Ba2RhIrO6 [C2/m]; r2SCAN meta-GGA; Weiss constant θ 102 K